Ge$_{2}$P$_{2}$S$_{6}$ in Pc, no. 7 | r²SCAN+rVV10 | net spin moment 0.00 μB/atom
PaBiBa$_{2}$O$_{6}$ in R-3, no. 148 | DFT-r2SCAN | net spin moment 0.00 μB/atom
Cu$_{4}$BaRaAs$_{4}$ in P4/mmm, no. 123 | DFT-r2SCAN | net spin moment 0.00 μB/atom
TiRa$_{2}$O$_{4}$ in P2$_{1}$/c, no. 14 | DFT-r2SCAN | net spin moment 0.00 μB/atom
ZnMgTe$_{2}$ in F-43m, no. 216 | DFT-r2SCAN | net spin moment 0.00 μB/atom
4Hb-tantalum diselenide | DFT-r2SCAN (remark: the magnetic order is undecided) | net spin moment 0.10 μB/atom
ZnCuCaP$_{2}$ in P2/m, no. 10 | r²SCAN+rVV10 | net spin moment 0.00 μB/atom
LaSeBr in Pca21 | r²SCAN+rVV10 | net spin moment 0.00 μB/atom
K$_{4}$OBr$_{2}$ in C2/m, no. 12 | vdW-DF-cx | net spin moment 0.00 μB/atom
Tl$_{2}$Li$_{5}$Sb in I4/mmm, no. 139 | DFT-r2SCAN | net spin moment 0.00 μB/atom
Hg$_{3}$Sb$_{2}$O$_{6}$ in P-31m, no. 162 | r²SCAN+rVV10 | net spin moment 0.00 μB/atom
LaCaH$_{5}$ in R3m, no. 160 | DFT-PBEsol | net spin moment 0.00 μB/atom
Al$_{4}$NiY in Cmcm, no. 63 | DFT (LDA) | net spin moment 0.00 μB/atom
LiYSi in P-6m2 | DFT-r2SCAN | net spin moment 0.16 μB/atom
V$_{3}$TlO$_{8}$ in Pc, no. 7 | DFT-r2SCAN | net spin moment 0.00 μB/atom
CdCs$_{3}$Br$_{5}$ in I4/mcm, no. 140 | r²SCAN+rVV10 | net spin moment 0.00 μB/atom
Pb$_{3}$Tl$_{4}$Cs in R-3m, no. 166 | DFT-r2SCAN | net spin moment 0.00 μB/atom
Cd$_{2}$Hg in Cmmm, no. 65 | DFT-r2SCAN | net spin moment 0.00 μB/atom
K2LiAsF6 in Fm-3m | DFT-r2SCAN | net spin moment 0.00 μB/atom
TlAu$_{2}$Th in Fm-3m, no. 225 | DFT-r2SCAN | net spin moment 0.00 μB/atom
Ti$_{3}$O$_{5}$ (trititanium pentoxide) in C2/m, no. 12 | r²SCAN+rVV10 | net spin moment 0.00 μB/atom
Ca2Tl9N in P-3m1 | r²SCAN+rVV10 | net spin moment 0.00 μB/atom
Ni$_{3}$Li$_{2}$P in P-3m1, no. 164 | DFT-PBE | net spin moment 0.00 μB/atom
Rh3PtPbSb3 in P3m1 | DFT-PBEsol | net spin moment 0.00 μB/atom
Li2RhSi in F-43m | DFT-r2SCAN | net spin moment 0.00 μB/atom
RbGeI$_{3}$ (rubidium germanium iodide) in P2$_{1}$2$_{1}$2$_{1}$, no. 19 | r²SCAN+rVV10 | net spin moment 0.00 μB/atom
CH3NH3SnCl3 in Pm | r²SCAN+rVV10 | net spin moment 0.00 μB/atom
Hg$_{2}$SO$_{4}$ (mercurous sulfate) in P1, no. 1 | r²SCAN+rVV10 | net spin moment 0.00 μB/atom
Cs$_{2}$TeBr$_{6}$ (cesium tellurium bromide) in P-3m1, no. 164 | DFT-r2SCAN | net spin moment 0.00 μB/atom
GaTl$_{3}$F$_{6}$ in Fm-3m, no. 225 | DFT-r2SCAN | net spin moment 0.00 μB/atom
SrBaTl$_{2}$F$_{6}$ in P4mm, no. 99 | DFT-HSE06 | net spin moment 0.00 μB/atom
SnMgCa in P4/nmm, no. 129 | DFT-r2SCAN | net spin moment 0.00 μB/atom